Computed values

formula & symmetry & system & theory & remark & result \\
\hline
amorphous Si3N4 with 4.3 NH2 and 4.3 NH per nm² & - & etch step (*N)2(*NH)SiF + HCl(g) → (*N)(*NH)SiClF + *NH (HCl breaking the Si-N back bond (to *N)), at the Si that starts bonded to F at 1.61, N at 1.70, N at 1.78 and N at 1.82 Å, whose 1.78 Å bond breaks, 1.16 nm² cell & r2SCAN+rVV10 & one patch of a glass that a learned potential made; one site of one small amorphous model; the surface is metastable, as it has a lower form & E$_{HOMO}$ − E$_{vac}$ of the slab before reaction -4.75 eV; slab LUMO energy vs. vacuum before the reaction step -0.89 eV \\
the reaction Ir(C2H4)2(acac)* → Ir(C2H4)(acac)* + C2H4* on Ir(111) precovered with 15.5 Zn per nm² & - & 1.61 nm² cell, acac: acetylacetonate & optB88-vdW//rev-vdW-DF2 & the same calculation in rev-vdW-DF2 missed its lab check on clean surfaces' barriers; it binds differently on the clean surface; the clean surface's value is doubtful & ΔΔE_TS (covered − clean, each vs. gas phase) 1.79 eV \\
trigonal Ta$_{2}$C & #164 & Pd impurity, chemical-potential range limited by precipitation of the pure elements or by vacancies forming spontaneously, without other compounds as competing phases & optB86b-vdW on r2SCAN geometries & the same calculation in r2SCAN missed its lab check & activation energy for Ta-vacancy-mediated diffusion at equilibrium under Ta-rich conditions, referenced to the most stable site 7.71 eV; C-rich equilibrium activation enthalpy of diffusion via V_Ta, with its most stable site as the zero of energy 6.72 eV \\
clean (111) surface of Cu$_{2}$O & - & C atom (bonded to 2 H and 2 C; one of 2 alike) of intact adsorbed Ru(EtCp)2, θ = 0.81 nm⁻² & PBEsol ΔSCF on r2SCAN+rVV10 geometries & its lab check passed, but had no case like this; another termination may be more stable; the surface is metastable, as it has a lower form & binding energy E$_{b}$ of the carbon 1s level with respect to the vacuum level of the surface without adsorbates (calibrated to one measured line) 290.21 eV \\
hexagonal La2O3 & P-3m1 & C on La's site, net spin 1 μB at charge 0 and 0 μB at charge -1, in a metastable form at charge 0 & DD-r2SCAN & it has rearranged away from the named sites; one charge is never the lowest (negative U); the host also self-traps holes; such values missed their lab check & vertical emission energy for radiative capture of a hole by the defect in charge state -1 1.16 eV; vertical photoionization energy for hole emission from charge state 0 5.13 eV \\
amorphous In-Ga oxide (In:Ga = 1:1) & - & In atom (bonded to 5 O; 3.79 Å from the defect) at interstitial H (charge -1; as H on metal; nearest metals Ga at 1.5 Å, Ga at 1.7 Å, Ga at 2.9 Å, In at 3.0 Å and In at 3.3 Å) & DFT-r2SCAN & not checked against measurements; a learned potential made the glass; usually not the lowest form at this charge; without the cell's charged background, about 0.2 eV higher per unit of positive charge; with the core hole its sign may differ & initial-state indium 1s core-electron binding energy minus its mean value in the film without defects 0.36 eV; initial-state In 1s core-level binding energy shift relative to the same atom in the defect-free structure -0.01 eV \\
NiCl$_{2}$ + SiH$_{2}$I$_{2}$ → NiClI + SiH$_{2}$ClI (gas-phase ligand exchange) & - & - & transition-state theory with Eckart tunneling on r2SCAN-D4//ωB97X-D3(BJ) & not checked against measurements & log₁₀ of the rate coefficient in cm³ molecule⁻¹ s⁻¹ at 100 °C in the high-pressure limit -14.9; log₁₀ of the rate coefficient in cm³ molecule⁻¹ s⁻¹ at 200 °C in the high-pressure limit -14.7; log₁₀ of the rate coefficient in cm³ molecule⁻¹ s⁻¹ at 300 °C in the high-pressure limit -14.6; log₁₀ of the rate coefficient in cm³ molecule⁻¹ s⁻¹ at 400 °C in the high-pressure limit -14.5 \\
amorphous InGaZnO4 of low density (4.75 g/cm³) & - & O atom (of a hydroxyl; neighbours Ga at 1.96 Å (which has 4 O), In at 2.20 Å (6 O), In at 2.49 Å (6 O); H at 0.982 Å; 0.98 Å from the defect) at interstitial H (charge +1; as a hydroxyl; nearest metals Zn at 2.4 Å, Ga at 2.5 Å, Ga at 2.6 Å, In at 2.8 Å and In at 3.0 Å), 1 eV broadening, energy scale calibrated to ZnO's measured peak & r2SCAN with a full core hole & such values missed their lab check; a learned potential made the glass; includes a lasting rearrangement of the glass & photon energy at which the O K-edge absorption cross section first reaches 0.25 Mb 533.43 eV; centre of gravity of the oxygen K-edge X-ray absorption spectrum over 528–548 eV 539.44 eV; energy position E$_{max}$ of the only O K-edge XAS maximum 538.0 eV \\
Pd(111) with 1.0 F/nm² on the terrace & - & etch step *Pd + *F → PdF(g) (the Pd is an adatom, and takes F from the terrace), lateral cell area of 1.05 nm² & r2SCAN+rVV10 & not checked against measurements; r2SCAN+rVV10's magnetism here may be an artefact & reaction energy excluding product desorption -0.09 eV \\
rutile SnO$_{2}$ & #136 & complex of a Zn-on-Sn substitution and a Nb-on-Sn substitution (Zn$_{\mathrm{Sn}}$–Nb$_{\mathrm{Sn}}$), charge 0, spin 1/2, about Cs symmetry, nucleus: Sn with 6 O at 2.04 to 2.09 Å, 4.82 Å from the atom with the most spin, mean of 2 alike & PBEsol on HSE06 geometries & the isotropic part lacks core polarization & ¹¹⁹Sn isotropic hyperfine parameter 31.9 MHz; anisotropic ¹¹⁹Sn hyperfine coupling constant b (A∥ = a + 2b) -0.36 MHz \\
solid Sn(tBu)2(OAc)2 & - & molecular solid, space group: P21/c, formula units per primitive cell: 4 & rev-vdW-DF2 & this method missed its lab check on differences between like compounds; this functional's sublimation energies depend on the pseudopotentials & subl. enthalpy (298 K) 107.3 kJ mol⁻¹ \\
amorphous indium-zinc oxide (1:1 In:Zn) & - & O atom (bonded to 2 In and 1 Zn; to 3 In and 1 Zn without the defect; 3.95 Å from the defect) at an O vacancy with one H 2.0 Å away (charge -1; as H on metal; the missing O was bonded to 3 In and 1 Zn; the metals nearest to the vacant site are Zn at 1.5 Å, In at 2.0 Å, In at 2.3 Å, In at 2.8 Å and In at 3.0 Å) & HSE06 on r2SCAN geometries & such values missed their lab check; a learned potential made the glass; it may ionize in a larger cell; metals trap two of the electrons, and in HSE06 such forms are almost never as stable as charge +1 & C_Q (e²qQ/h) of ¹⁷O 5.08 MHz \\
gaseous GaEtCl2 & - & name: dichloro(ethyl)gallium & G0W0@ωB97X-D3(BJ)//ωB97X-D3(BJ) & - & BE of occupied level 1 (levels counted from the highest, degeneracies grouped) 10.8 eV \\
the aqueous cleavage of the Hf-O bond of Hf(OH)3-OHf(OH)3 (a cluster model of HfO2) by H3PO4 & - & 3 further explicit waters, etchant at 1 mol/L, an alternative to the lowest path found, a path on which the metal first binds the new group & r2SCAN-D4/SMD//B3LYP-D4 & this method missed its lab check; the metal has fewer neighbors than in many solids, so may react far more easily than its film; the metal may hold too few waters; ωB97M-V's barriers on metals are below measured ones; forms with a further bridge, which can be much lower, were left out & Gibbs free energy barrier at 25 °C (largest rise from the reactants or any preceding minimum) 59.2 kJ mol⁻¹ \\
tetragonal (P42/nmc) Hf0.5Zr0.5O2 with Zn on 3.12% of the cation sites and compensating vacancies on 1.56% of the O sites & - & clamped to the polar phase's (111) plane at 0% biaxial strain, in its own lowest orientation, one quasi-random Zr16Hf15ZnO63 cell & HSE06 on r2SCAN+rVV10 geometries & not checked against measurements & calculated electronic band gap (counting any defect levels) 5.71 eV \\
amorphous gallium-zinc oxide (5:1 Ga:Zn) & - & Ga atom (bonded to 5 O; 3.98 Å from the defect) at interstitial H (charge -1; as a hydroxyl; nearest metals Zn at 2.3 Å, Ga at 2.3 Å, Ga at 2.4 Å, Ga at 2.7 Å and Ga at 3.0 Å) & DFT-r2SCAN & not checked against measurements; a learned potential made the glass; metals trap two of the electrons; includes a lasting rearrangement of the glass; without the cell's charged background, about 0.2 eV higher per unit of positive charge; with the core hole its sign may differ & initial-state gallium 1s core-electron binding energy minus its mean value in the film without defects -0.24 eV; initial-state Ga 1s core-level binding energy shift relative to the same atom in the defect-free structure -0.08 eV \\
reaction W(C$_{6}$H$_{6}$)* + O* → W* + cyclo[CH(O)CHCHCHCHCH]* on W(110) & - & - & optB88-vdW//rev-vdW-DF2 & this method puts whole depositions too far uphill; an adsorbate's ring lies on the surface, and has nearly left its metal & reaction energy with each species adsorbed separately 1.77 eV \\
one Pb atom on free-standing pristine monolayer InSe & - & - & rev-vdW-DF2 on r2SCAN+rVV10 geometries & the same calculation in r2SCAN+rVV10 missed its lab check & transition-state energy relative to the isolated atom, for passage through the sheet 0.15 eV \\
bare (110) surface of RuAl & - & ordered monolayer of the phosphonic acid C11H25O3P (R-PO(OH)2 → RPO3H* + ½ H2, R = undecyl), coverage 3.99 molecules nm⁻², 1 per surface cell & optB88-vdW on rev-vdW-DF2 geometries & not checked against measurements; r2SCAN+rVV10's magnetism here may be an artefact & reaction energy per molecule relative to the uncoated surface and gas-phase molecules (negative = favorable) -3.25 eV \\
monoclinic HfO2 & P21/c & Ti on Hf's site next to interstitial N, charge +3, atom: Ti with 6 O at 1.84 to 2.34 Å and 1 N at 2.29 Å, part of the defect & r2SCAN ΔSCF & such values missed their lab check, which had only other elements & Ti 2p core-level binding energy shift relative to substitutional Ti on the Hf site in charge state 0 0.18 eV; initial-state Ti 2p binding-energy shift with respect to the Ti_Hf defect with charge 0 0.09 eV; final-state screening term in ΔE$_{B}$(Ti 2p) relative to Ti_Hf(q = 0) 0.09 eV \\
wurtzite GaN & - & complex of a missing N atom and an O-on-N substitution (v$_{\mathrm{N}}$–O$_{\mathrm{N}}$), charge +1, spin 1/2, about Cs symmetry, nucleus: Ga with 3 N at 1.94 to 1.98 Å, 2.91 Å from the atom with the most spin & r2SCAN on HSE06 geometries & the isotropic part lacks core polarization; in a test radical the isotropic part was over 25% off the all-electron value & ⁶⁹Ga isotropic hyperfine coupling 62.4 MHz; anisotropic part (A∥ − a$_{iso}$)/2 of the ⁶⁹Ga hyperfine interaction 13.8 MHz \\
slab of Al$_{0.25}$Ga$_{0.75}$N with SiO$_{2}$-covered polar faces & - & Al atom (bonded to 1 H at 1.73 Å and 4 N at 1.93 to 1.97 Å; bonded to the added H; 4.0 Å into the Al0.25Ga0.75N from the interface at the N face (000-1) of Al0.25Ga0.75N) at interstitial H (charge -1; 4.5 Å into the Al0.25Ga0.75N from the interface at the N face (000-1) of Al0.25Ga0.75N) in a stack & PBEsol ΔSCF on HSE06 geometries & atoms' shifts narrowly missed their lab check; one small model of the interface; the frozen core made Al's shifts 12% off in test molecules & Al 2p CLS vs. the same atom with the defect absent -0.67 eV; contribution of initial-state effects to the aluminum 2p XPS shift compared with the same atom without the defect -0.61 eV; final-state contribution to the Al 2p core-level shift relative to the same atom without the defect -0.06 eV \\
(0001) surface of α-quartz SiO$_{2}$ with 9.7 F per nm² & - & etch step (*O)2SiF2 + Cl(g) → (*O)SiClF2 + *O• (Cl• breaking the Si-O back bond, from the Si side), lateral cell area of 1.44 nm² & HSE06-D3(BJ)//r2SCAN+rVV10 & not checked against measurements; without the halogen atom's spin-orbit coupling & pre-reaction adsorption energy, negative for a bound state -0.15 eV; reaction energy relative to the separated reactants 1.17 eV \\
tetragonal BaTiO3 & P4mm & Ca on Ba's site, with the pure elements as reservoirs & rev-vdW-DF2 with HSE06 band edges & the perfect host is probably unstable at 0 K; not checked against measurements & defect formation energy with E$_{F}$ halfway between the VBM and CBM 0.33 eV; favored charge state for the Fermi level at the gap center 0.00 e \\